Calculated properties

Q: What does ωB97M-V/SMD//B3LYP-D4 with no outer waters give for [Pt(C3H3O4)(H2O)3]⁺(aq) (square planar, singlet, ligand bound by 1 carboxyl O, protonated at carboxyl O; ligand, in any protonation state: malonate)?
A: The HOMO energy is -9.968 eV, the LUMO energy (may be a diffuse state) is 0.405 eV, the continuum solvation energy is -364.8 kJ/mol and the dipole moment (about the center of mass) is 13.63 D.

Q: What does HSE06 (relaxed in HSE06) give for one F atom replacing one O atom in amorphous In-Ga oxide (In:Ga atomic ratio 1:5) (O site, originally CN = 3 with r(O–Ga) = 1.87, 1.91, 1.92 Å) (remark: a learned potential made the glass; not checked against measurements; one site in one model; includes a lasting rearrangement of the glass)?
A: The Fermi level, counted upwards from the conduction band minimum, at which the ion takes two electrons and parts into a neutral O vacancy and a distant ion (charge +1) is 0.26 eV.

Q: What does DD-PBE0 on r2SCAN geometries give for interstitially incorporated Li in amorphous HfO2 (charge q = +1, EF − E_VBM = Eg/2, mean of the per-cell minimum-energy sites) (remark: not checked against measurements; a learned potential made the glass)?
A: The solution energy (against a free Li atom) is -3.94 eV.

Q: What does r2SCAN on HSE06 geometries give for Ga on P's site in zinc-blende InP (F-43m) (charge +3, spin 1/2, about Cs symmetry, nucleus: In with 4 P at 2.54 to 2.58 Å, 6.51 Å from the atom with the most spin, mean of 2 alike) (remark: this charge is never the stable one)?
A: The net spin on the atom (in its Voronoi cell) is 0.007 electrons.

Task: estimate the r2SCAN+rVV10 result for a suspended 6-cation-layer-thick TiO2 membrane cut parallel to the (101) plane of anatase (I41/amd) (2×1 cell, bare, 1 Ta on Ti sites and 1 N on O sites per 39 Å² cell, dopants in the second cation layer) (remark: not checked against measurements).
Answer: mean change on doping in the bond vectors of cation layer 1 (counted from the face near the dopants) 0.07 Å, mean change on doping in the bond vectors of cation layer 2 (counted from the face near the dopants) 0.10 Å, mean change on doping in the bond vectors of cation layer 3 (counted from the face near the dopants) 0.02 Å, mean change on doping in the bond vectors of cation layer 4 (counted from the face near the dopants) 0.01 Å, mean change on doping in the bond vectors of cation layer 5 (counted from the face near the dopants) 0.00 Å and mean change on doping in the bond vectors of cation layer 6 (counted from the face near the dopants) 0.00 Å

Task: estimate the HSE06 on r2SCAN geometries result for a Zn atom (bonded to 5 O; 3.76 Å from the defect) at an O vacancy with one H 3.4 Å away (charge -1; as H on metal; the missing O was bonded to 2 Ga and 2 Zn; the metals nearest to the vacant site are Zn at 1.3 Å, Zn at 1.6 Å, Ga at 2.3 Å, In at 2.8 Å and Ga at 3.2 Å) in a-InGaZnO4 model prepared by cooling at 3 K/ps (remark: such values missed their lab check; a learned potential made the glass; it may ionize in a larger cell; metals trap two of the electrons, and in HSE06 such forms are almost never as stable as charge +1).
Answer: quadrupole coupling C_Q of ⁶⁷Zn 13.1 MHz

Q: What does RPBE//rev-vdW-DF2 give for the splitting of surface-bound SiCl4 into surface-bound SiCl3 and Cl on the Ni/Si-terminated (111) face of NiSi already carrying 7.8 adsorbed nickel atoms per square nanometer (slab area 1.16 × 10⁻¹⁴ cm² per cell) (remark: DFT didn't follow the whole path)?
A: The energy of the transition state relative to the gas-phase reactant is 0.32 eV.

Task: estimate the r2SCAN+rVV10 result for wurtzite ZnO with Be on 8.33% of the cation sites ((0001) film at -3% biaxial strain, one quasi-random Zn44Be4O48 cell, uniform polarization reversal through the layered hexagonal structure) (remark: not checked against measurements).
Answer: switching barrier 362.3 meV per formula unit, energy of the reversed state relative to the start, with the dopants left in place 0.1 meV per formula unit and spontaneous polarization (half the charge switched along c) 101.4 μC/cm²

Task: estimate the HSE result for B on Ga's site next to P on N's site in wurtzite GaN (P63mc) (charge +1, spin 1/2, about Cs symmetry) (remark: this charge is never the stable one).
Answer: net spin on all the B atoms 0.06 electrons, net spin on all the Ga atoms 0.04 electrons, net spin on all the N atoms 0.54 electrons and net spin on all the P atoms 0.35 electrons

Q: What does r2SCAN+rVV10 give for a freestanding Hf0.5Zr0.5O2 membrane with (100) faces and 8 cation layers, derived from the tetragonal P42/nmc polymorph (indexed using lattice parameters 3.6, 3.6 and 5.2 Å, alternating planes of hafnium and zirconium, uptake of 5 H2O per 37 Å² cell on each face) (remark: not checked against measurements; the bare film is only metastable; it may have no barrier to the lower form; some molecules are loosely bound and turn easily; sensitive to the arrangement of H; only metastable)?
A: The change in ionisation energy from the bare film (from the bulk band edge, mean of both faces) is -1.22 eV.

Q: What does rev-vdW-DF2 give for the reaction Ta(CH3O)2(NH2)* → Ta(CH3OH)(CH3O)(NH)* on N-terminated ε-TaN(10-11)?
A: The N-H distance in the transition state (breaking bond) is 1.39 Å, the O-H distance in the transition state (forming bond) is 1.17 Å, the magnitude of the transition state's imaginary frequency (rigid slab) is 920 cm-1, the net Bader charge on the adsorbate in the transition state is 0.02 e and the zero-point correction to the forward barrier is -0.14 eV.

Task: estimate the HSE result for Hf on La's site next to interstitial O in hexagonal La2O3 (P-3m1) (charge 0, spin 1/2, about Cs symmetry, nucleus: La with 7 O at 2.37 to 2.72 Å, 2.42 Å from the atom with the most spin) (remark: this charge is never the stable one).
Answer: net spin on the atom (in its Voronoi cell) 0.015 electrons, net s spin on the atom (in its PAW sphere) 0.002 electrons, net p spin on the atom (in its PAW sphere) 0.008 electrons, net d spin on the atom (in its PAW sphere) 0.003 electrons and net f spin on the atom (in its PAW sphere) 0.002 electrons

Task: estimate the RPBE//rev-vdW-DF2 result for the cleavage of CH2CCHNH* into CH2CCHN* and H* on the Al/Cu-terminated (101) surface of θ-phase CuAl2 (remark: not checked against measurements; the surface itself rearranges).
Answer: reaction energy (each species adsorbed separately) 0.63 eV

Q: What does LAK on r2SCAN geometries give for an H atom (of a hydroxyl; nearest O at 0.997 and 1.61 Å; its O has Ga at 2.02 Å (which has 3 O), Zn at 2.03 Å (5 O), Ga at 2.12 Å (5 O)) at interstitial H (charge -1; as a hydroxyl; nearest metals Ga at 2.5 Å, Zn at 2.5 Å, Zn at 2.6 Å, Ga at 2.7 Å and In at 2.9 Å) in non-crystalline In–Ga–Zn oxide with [In]:[Ga]:[Zn] = 1:3:2 (remark: such values missed their lab check, which had only other elements; a learned potential made the glass; metals trap two of the electrons, and in HSE06 such forms are almost never as stable as charge +1; includes a lasting rearrangement of the glass)?
A: The quadrupole coupling C_Q of ²H is 0.193 MHz and the field-gradient asymmetry η is 0.02.

Task: estimate the r2SCAN+rVV10//rev-vdW-DF2 result for Zn(C2H5)2* → Zn(C2H5)* + C2H5* on Rh(111) precovered with 9.9 F atoms/nm² (slab area 1.01 × 10⁻¹⁴ cm² per cell) (remark: the same calculation in rev-vdW-DF2 missed its lab check on clean surfaces' barriers; only an estimate, as no saddle converged; the slab's lower magnetic state isn't used; a reactant or product has no intact minimum).
Answer: energy of the transition state relative to the gas-phase reactant -3.21 eV

Q: What does r2SCAN+rVV10 give for a surface Si atom (bonded to 3 N, and to O of the adsorbate; 0.3 Å below the adsorbate-free surface's top heavy atom) beside the adsorbed product of the step AlMe2(OiPr) → AlMe(OiPr)* + Me* on bare (0001)-oriented β-Si3N4 surface (adsorbed at a surface density of 0.67 × 10¹⁴ per cm²) (remark: the surface is metastable, as it has a lower form; the product may have lower forms)?
A: The shortest bond length Si-N is 1.62 Å, the longest bond length Si-N is 1.82 Å and the bond length Si-O (to the adsorbate) is 1.70 Å.

Q: What does RPBE//rev-vdW-DF2 give for the SiHCl3* → SiHCl2* + Cl* reaction on tmm-precovered (2.1 tmm/nm²) RuSi(110) of CsCl type with Ru/Si termination (0.97 nm² cell, tmm: trimethylenemethane) (remark: not checked against measurements; it may split as it lands)?
A: The reaction energy (each species adsorbed separately) is -0.63 eV.

Task: estimate the LAK on r2SCAN geometries result for an O atom (bonded to 1 In, 1 Ga and 2 Zn; 3.03 Å from the defect) at interstitial H (charge -1; as H on metal; nearest metals Ga at 1.7 Å, Zn at 1.8 Å, Zn at 2.3 Å, Ga at 2.4 Å and Ga at 3.5 Å) in non-crystalline In–Ga–Zn oxide with [In]:[Ga]:[Zn] = 1:1:2 (remark: such values missed their lab check; a learned potential made the glass; usually not the lowest form at this charge).
Answer: quadrupole coupling C_Q of ¹⁷O 3.14 MHz

Q: What does r²SCAN give for an O atom (neighbours Zn at 1.97 Å (which has 4 O), Zn at 1.98 Å (4 O), Zn at 2.02 Å (3 O), Zn at 2.05 Å (4 O); 3.86 Å from the defect) at an O vacancy holding one H (charge 0; as H on metal; the missing O was bonded to 1 Ga and 3 Zn; nearest metals Zn at 1.7 Å, Zn at 2.0 Å, Zn at 2.1 Å, Ga at 2.2 Å and Zn at 3.3 Å) in amorphous oxide of Ga and Zn in the atomic ratio 1:2 (remark: a learned potential made the glass; this form is never the stable one in HSE06)?
A: The net s spin on the atom (in its PAW sphere) is 0.004 electrons and the net p spin on the atom (in its PAW sphere) is 0.034 electrons.

Q: What does PW6B95-D3(BJ)//ωB97X-D3(BJ) give for the gas-phase abstraction Mo(PhMe)2 + OH → Mo(cyclo[C(CH2)CHCHCHCHCH])(PhMe) + H2O (remark: the same calculation in ωB97M-V missed its lab check on transition metals' reaction enthalpies)?
A: The reaction enthalpy at 298 K is -115.3 kJ/mol.

Q: What does rev-vdW-DF2 give for the reaction Ru(Me-amd)2(CO)2* → Ru(CH3NC(CH3)NCH2)(Me-amd)(CO)2* + H* on Ru(0001) (Me-amd: N,N'-dimethylacetamidinate) (remark: this method puts whole depositions too far uphill)?
A: The reaction energy (each species adsorbed separately) is -0.48 eV.

Q: What does r2SCAN-D4//ωB97X-D3(BJ) give for the protonolysis reaction SiHI2CH3(g) + HI(g) → SiHI3(g) + CH4(g) (remark: the same calculation in ωB97M-V missed its lab check on activation energies)?
A: The activation enthalpy at 298 K (from separated reactants, singlet path) is 170.7 kJ/mol.

Task: estimate the ωB97X-V result for the transition state of the gas-phase protolysis Ni(acac)2 + HI → Ni(acac)I + Hacac (triplet path; Hacac: acetylacetone (enol), acac: acetylacetonate).
Answer: magnitude of the imaginary frequency 462 cm-1, total Hirshfeld charge on the first reactant's atoms 0.31 e and net spin population on the first reactant's atoms 2.00

Q: What does ωB97M-V/SMD//B3LYP-D4 give for intermediate IM2 in the attack of HF on Ga(OH)2(H2O)-AsH2 (a molecular model of GaAs) leading to Ga–As cleavage in water (1 further explicit water, etchant at 1 mol/L, a path on which the metal first binds the new group; at this point: with the bond whole and a new group other than water on the metal)?
A: The Ga-As Wiberg bond order (bond to the leaving group) is 0.68, the intrinsic atomic orbital charge on the central Ga is 1.25 e, the intrinsic atomic orbital charge on the leaving As is 0.39 e and the Ga-F Wiberg bond order (new bond) is 0.57.